DFT results

compound & space group & case & theory & result \\
\hline
zinc germanium nitride (ZnGeN$_{2}$) & P-6m2 & - & GGA-PBEsol & crystallographic density D$_{x}$ 6.226 g/cm³; average nearest-neighbor distance 1.979 angstrom; lattice parameter a 3.428 angstrom; c-axis lattice parameter 4.352 angstrom; Ge-site bond length averaged over the 5 nearest neighbours 2.058 angstrom \\
Hf$_{4}$CAs$_{4}$ & I4/mmm & - & GGA-PBEsol & crystallographic density D$_{x}$ 7.500 g/cm³; average nearest-neighbor distance 2.485 angstrom; lattice parameter a 4.586 angstrom; c-axis lattice parameter 21.60 angstrom; average distance from the As site to the atoms in its nearest-neighbour shell 2.743 angstrom \\
PbCaSn$_{2}$O$_{6}$ & P4/mmm & - & GGA-PBE & crystallographic density D$_{x}$ 7.029 g/cm³; average nearest-neighbor distance 2.207 angstrom; lattice parameter a 4.093 angstrom; c-axis lattice parameter 8.189 angstrom; Pb-site bond length averaged over the 12 nearest neighbours 2.932 angstrom \\
AgH & P63mc & - & GGA-PBEsol & crystallographic density D$_{x}$ 8.334 g/cm³; average nearest-neighbor distance 1.916 angstrom; lattice parameter a 3.149 angstrom; c-axis lattice parameter 5.052 angstrom; Ag-site bond length averaged over the 4 nearest neighbours 1.917 angstrom \\
SrAl$_{2}$SnO$_{6}$ & P4/mmm & - & GGA-PBEsol & crystallographic density D$_{x}$ 5.753 g/cm³; average nearest-neighbor distance 1.995 angstrom; lattice parameter a 3.741 angstrom; c-axis lattice parameter 7.350 angstrom; Sn-site bond length averaged over the 12 nearest neighbours 2.548 angstrom \\
TbCoAgB$_{2}$ & I-4m2 & - & GGA-PBEsol & crystallographic density D$_{x}$ 9.440 g/cm³; average nearest-neighbor distance 2.164 angstrom; lattice parameter a 3.665 angstrom; c-axis lattice parameter 9.096 angstrom; Tb-site bond length averaged over the 16 nearest neighbours 2.827 angstrom \\
Hf$_{2}$Nb$_{3}$N$_{5}$ & I4/mmm & - & GGA-PBEsol & crystallographic density D$_{x}$ 10.79 g/cm³; average nearest-neighbor distance 2.190 angstrom; lattice parameter a 3.117 angstrom; c-axis lattice parameter 22.35 angstrom; Nb-site bond length averaged over the 6 nearest neighbours 2.229 angstrom \\
FeCoPd$_{2}$ & Cmmm & - & GGA-PBE & crystallographic density D$_{x}$ 10.00 g/cm³; average nearest-neighbor distance 2.675 angstrom; lattice parameter a 5.374 angstrom; b 7.537 angstrom; c-axis lattice parameter 2.685 angstrom; Pd-site bond length averaged over the 12 nearest neighbours 2.679 angstrom \\
AgInPI & R3m & - & GGA-PBEsol & crystallographic density D$_{x}$ 6.633 g/cm³; average nearest-neighbor distance 2.750 angstrom; lattice parameter a 4.011 angstrom; c-axis lattice parameter 20.51 angstrom; Ag-site bond length averaged over the 6 nearest neighbours 2.868 angstrom \\
Ce$_{2}$TiO$_{6}$ & P-3m1 & - & GGA-PBEsol & crystallographic density D$_{x}$ 6.641 g/cm³; average nearest-neighbor distance 2.158 angstrom; lattice parameter a 3.754 angstrom; c-axis lattice parameter 8.688 angstrom; Ti-site bond length averaged over the 8 nearest neighbours 2.151 angstrom \\
C15 HfCo$_{2}$ & - & (001)-layered antiferromagnetic order & GGA-PBE & crystallographic density D$_{x}$ 12.25 g/cm³; average nearest-neighbor distance 2.561 angstrom \\
AgSrN & P4$_{2}$/mmc & - & GGA-PBE & crystallographic density D$_{x}$ 5.740 g/cm³; average nearest-neighbor distance 2.277 angstrom; lattice parameter a 4.100 angstrom; c-axis lattice parameter 7.212 angstrom; Ag-site bond length averaged over the 2 nearest neighbours 2.050 angstrom \\